First-principles data

1. TiN, La(Ti), 1 in 27: r2SCAN length of lattice vector a 4.280 Å, doped-site bond distance d_avg, averaged over the 6 nearest neighbours 2.341 Å, atomic volume change ΔΩ/Ω0 3.409 %
2. WP2 (C2/m), Bi(W), 1 in 12: r2SCAN length of lattice vector a 8.611 Å, cell parameter along the b axis 3.299 Å, unit cell dimension c 7.445 Å, doped-site bond distance d_avg, averaged over the 11 nearest neighbours 2.946 Å, atomic volume change ΔΩ/Ω0 4.349 %
3. RbNaS (P4/nmm): r2SCAN length of lattice vector a 4.690 Å, unit cell dimension c 7.556 Å [experimental value: a = 4.711, c = 7.56 Å (anti-PbFCl)]
4. Cu3Au-type PtCu3, Bi(Cu), 1 in 24: r2SCAN length of lattice vector a 3.725 Å, doped-site bond distance d_avg, averaged over the 12 nearest neighbours 2.748 Å, atomic volume change ΔΩ/Ω0 3.425 %